DD-r2SCAN predicts that the Se_O defect in Ga1 In1 O4 Zn1 in P2/m, monoclinic (with its cations ordered, on the O site with 2 Ga + 2 Zn neighbours at a mean 2.03 Å, net spin 1 μB at charge +3 and 0 μB at charge +2, in a metastable form at charge +3) (remark: one charge is never the lowest (negative U); the carrier changes its orbital on the way; from an extrapolated curve; such barriers missed their lab check, and real ones can be far lower) has a classical electron-capture energy barrier from the crossing of the configuration-coordinate curves, initial charge +3 of 0.89 eV.
ωB97M-V//ωB97X-D3(BJ) gives gaseous CrO2HEt (name: ethylhydridodioxochromium) a contribution of carbon 2p atomic orbitals to the molecular orbital that loses an electron on vertical ionization of 49 %, a contribution of chromium 3d atomic orbitals to the molecular orbital that loses an electron on vertical ionization of 25 %, a contribution of oxygen 2p atomic orbitals to the molecular orbital that loses an electron on vertical ionization of 15 %, a contribution of hydrogen 1s atomic orbitals to the molecular orbital that loses an electron on vertical ionization of 7 % and a r_rms (ionized orbital, vertical ionization) of 1.6 angstrom.
optB88-vdW//r2SCAN+rVV10 gives an inhibitor layer of iodoethane (bound by EtI → C2H5* + I*) on amorphous HfO₂ surface bearing 6.7 OH groups per nm² (1.19 nm² cell) (remark: r2SCAN+rVV10 missed its lab check on layers' densities and losses; one patch of a glass that a learned potential made) a saturation uptake per unit area, until sites run out or further molecules gain over 0.5 eV less than the first of 1.7 molecules per nm².
r2SCAN gives S substituting Si at the Σ3 (112)[11̄0] symmetric tilt GB in Fm3̄m fluorite CoSi₂ (substituting for Si 1.0 Å from the boundary plane, one solute atom per 1.04 nm²) (remark: not checked against measurements) a ΔE_seg from a substitutional site in bulk CoSi₂ (negative = attractive) of -0.22 eV.
PBEsol (partly with r2SCAN force constants) + T-matrix and Boltzmann transport gives the Pt_C defect in 3C-SiC in F4̄3m, cubic (charge +1, 1 unpaired electron, no free-carrier scattering, 1e20 defects/cm³) (remark: the same calculation in r2SCAN missed its lab check on dopants that give free carriers; the defect's scattering is probably a little low; leaves out scattering by the defect's spin or reorientation; from a small supercell, whose images affect the defect strongly; rough, as it relaxed to another structure than r2SCAN's; that move may be an artifact of one k-point; rough, as its distortion may be an artifact of one k-point) a κL at 200 K of 165 W/(m K), a κL at 400 K of 123 W/(m K) and a κL at 600 K of 96.0 W/(m K).
r2SCAN+rVV10 predicts that the reaction Si-O + H2O → Si-OH + H-O of one molecule with one Si-O bond in hydrogen-free a-SiOC containing 9 at.% carbon (Si₄₂C₁₀O₆₄ cell) (at one 1.63 Å bond picked as typical, with the attacked Si bonded to 4 O, and the leaving O to 2 Si at an angle of 134° to the bond, in the product) (remark: the glass is a bond-switching model; the attacked bond doesn't fully break) has a Si···O separation of the attacked centre and the leaving atom of 2.06 angstrom, a Si–O distance (attacked atom to the molecule's O) of 1.66 angstrom, a d(O_molecule–H_transferred) of 2.44 angstrom and an O···H distance (leaving atom to transferred atom) of 0.98 angstrom.
r2SCAN+rVV10 gives a slab model of the orthorhombic Pca21 Hf₀.₅Zr₀.₅O₂ (001) surface (free-standing, 6 cation layers) (polar axis c, Hf and Zr in alternate planes, 1×2 cell, with 2 × (OH⁻ added on the positive face and H⁺ added on the negative face), doped with 1 La for Hf and 1 interstitial H per 53 Å² cell, dopants in the middle layers) (remark: not checked against measurements; includes a lasting rearrangement of the host) a ⟨ECoN⟩ of La of 6.1, a ⟨d_bond⟩ of La of 2.382 angstrom, a mean QTAIM charge of La of 2.16 e, a min. La–H dist. of 3.19 angstrom and a change in bond vectors far from the dopant atoms (mean) of 0.14 angstrom.
r2SCAN-D4//PBE0-D3(BJ) gives the gas-phase reaction Al(CH2CHCH2)(N(CH3)2)2 → Al(N(CH3)2) + CH3N(CH3)CH2CHCH2 (remark: the same calculation in ωB97M-V missed its lab check on main-group barriers; the saddle lies below the separated products) an enthalpy of activation at 298 K for a single step of 157.5 kJ/mol.
r2SCAN+rVV10 predicts that MeOH adsorbed on θ-TaN(0001), with a full layer of NH in the places of the next N (coverage 1.12 per nm², intact) (remark: an idealized termination) has an E_def,surf of 0.05 eV, a deformation energy of the adsorbate of 0.00 eV, an interaction energy (E_int) of the distorted fragments, adsorbate and surface of -0.48 eV, a non-local van der Waals contribution to the adsorption energy of -0.18 eV, a change in vibrational zero-point energy (ZPE) due to adsorption of 0.04 eV and a largest harmonic wavenumber of the adsorbed species of 3645 cm⁻¹.
r2SCAN+rVV10 predicts that the reaction Hf(NMe2)4 → C8H23HfN4* + H* (by C-H scission; Hf(NMe2)4 = tetrakis(dimethylamido)hafnium) at a full inhibitor layer of ethanol (bound by EtOH → C2H5O* + ½ H2; 6.7 per nm²), less one molecule per cell, on clean (110) surface of tungsten (1.48 nm² cell) (remark: not checked against measurements; the reference layer relaxed to a lower form) has an apparent barrier (transition state vs. separated reactants) of 0.65 eV, a barrier height measured from the adsorbed state of 1.36 eV, an ETS(inhibited) − ETS(uninhibited), each at its best site of 4.27 eV and a reaction energy from the separated reactants to the adsorbed products of 0.48 eV.
ωB97X-D3(BJ) gives gaseous ReBr5⁺ (doublet, cation of: rhenium pentabromide) a Hirshfeld charge of the rhenium atom of 0.41 e, a lowest Hirshfeld (stockholder) charge at any one bromine centre of 0.09 e, a Hirshfeld charge of the most positive bromine atom of 0.24 e, a Hirshfeld spin population on the Re atom of 0.78, a min. Hirshfeld spin on one Br atom of -0.01 and a highest bromine atomic spin population (Hirshfeld) of 0.06.
RPBE + defect scattering theory predicts that the Si_Ir defect in Ir in Fm3̄m, cubic has a specific residual resistivity (dilute limit) of 4.00 μΩ cm per at.%.
r2SCAN+SOC predicts that Ba in Fm-3m (r2SCAN structure) (remark: the lattice has imaginary phonons at 295 K in one or more functionals) has a mean Fermi velocity vF of 2.92 ×10⁵ m/s.
rev-vdW-DF2 predicts that SiHF₃* on the Si-terminated RhSi(011) surface (MnP structure type, axes b < a < c) has a F–Si bond length in the adsorbate of 1.59 angstrom and a Si–H bond length in the adsorbate of 1.47 angstrom.
optB88-vdW//r2SCAN+rVV10 predicts that the reaction C4H7O* + H2O → butanal + OH* at a full inhibitor layer of butanal (bound by butanal → C4H7O* + ½ H2; 3.8 per nm²) on clean (0001) surface of ruthenium (1.57 nm² cell) (remark: r2SCAN+rVV10 missed its lab check on layers' densities and losses; includes a rearrangement of the surface) has a barrier height measured from the adsorbed state of 0.55 eV.
r2SCAN gives aluminum- and fluorine-doped tetragonal ZrO₂ (space group P42/nmc) with Al on 12.5% of the cation sites and F on 6.25% of the anion sites (stress-free, one quasi-random Zr28Al4O60F4 cell) (remark: the same calculation in r2SCAN+rVV10 missed its lab check; the polar phase is strongly distorted; a more distorted form of the stress-free polar phase is lower) a ΔE relative to the polar Pca2_1 phase of -26.4 meV per formula unit.
HSE06-D3(BJ)//r2SCAN+rVV10 predicts that the etch step (*O)3Si(NH2) + H2O(g) → (*O)3Si(OH) + NH3(g) (H2O replacing NH2) on hydroxylated (101) face of α-cristobalite (SiO₂) bearing 4.9 Q³ silanols per nm² (1.63 nm² cell) (remark: r2SCAN+rVV10 missed its lab check on barriers) has a barrier height ΔE‡ above the adsorbed pre-reaction complex of 1.54 eV, an E(TS) − E(separated reactants) of 0.81 eV and an activation energy of the reverse reaction starting from the adsorbed products of 1.37 eV.
PBEsol gives the band of the Si-H stretch of SiH bonded to three Si (one mode per cell) at the reacting site before the step Si-H* + HfCl4 → Si-HfCl3* + HCl on Si(100)-(2×1)-H phase with all dimers doubly occupied as H–Si–Si–H (1.2 nm² cell) a band position (harmonic approximation) of 2095 cm⁻¹.
ωB97X-D3(BJ) gives gaseous Ru(PH3)⁺ (quartet, cation of: (phosphine)ruthenium) a d(Ru–P) of 2.310 angstrom.
PBE0-D3(BJ)/SMD//B3LYP-D4 with 12 explicit outer waters predicts that the substitution of H₂PO₂⁻ for H₂O in aqueous [Fe(H₂O)₆]³⁺ to form [Fe(H₂PO₂)(H₂O)₅]²⁺ (ligand, in any protonation state: hypophosphite) (remark: the same calculation in ωB97M-V/SMD missed its lab check; the method's mean absolute error on like measurements is 2.2 log units) has a base-10 logarithm of the binding constant K at 25 °C of 3.7.
r2SCAN gives a Zn atom (bonded to 4 O; 3.41 Å from the defect) at an O vacancy holding one H (charge +1; as H on metal; the missing O was bonded to 2 In and 1 Zn; nearest metals Zn at 1.9 Å, In at 1.9 Å, In at 2.1 Å, Zn at 3.4 Å and Zn at 3.5 Å) in a-InZnO (In:Zn = 1:1) (remark: not checked against measurements; a learned potential made the glass; without the cell's charged background, about 0.2 eV higher per unit of positive charge; with the core hole its sign may differ) an initial-state Zn 1s binding energy relative to the average for zinc in the defect-free film of 0.13 eV and a ΔEB(Zn 1s, initial state) with respect to the same site in the defect-free cell of 0.07 eV.
r2SCAN+rVV10//rev-vdW-DF2 predicts that CH₃CH₂CH₃(ads) on Ni(111) (remark: the same calculation in rev-vdW-DF2 missed its lab check on binding energies) has a harmonic Gibbs free energy of adsorption at 10 Pa and 200 °C of 0.62 eV, a harmonic Gibbs free energy of adsorption at 10 Pa and 300 °C of 0.84 eV and a harmonic Gibbs free energy of adsorption at 10 Pa and 400 °C of 1.05 eV.
scalar-relativistic r2SCAN predicts that a pair of neutral B and N atoms in vacuum (lowest electronic state found, relative to the separate atoms) (remark: not checked against measurements) has an interaction potential at an internuclear distance of 0.25 Å of 565.3 eV, an interaction potential at an internuclear distance of 0.3 Å of 376.5 eV, an interaction potential at an internuclear distance of 0.35 Å of 262.7 eV, an interaction potential at an internuclear distance of 0.4 Å of 191.0 eV, an interaction potential at an internuclear distance of 0.45 Å of 143.7 eV and an interaction potential at an internuclear distance of 0.5 Å of 110.9 eV.
optB88-vdW//rev-vdW-DF2 gives CpTiCl3* + AlCl₃* → CpTiCl2* + AlCl₄* on the Al-terminated γ-TiAl(110) surface (remark: this method puts whole depositions too far uphill) a reaction energy with each species adsorbed separately of -0.48 eV.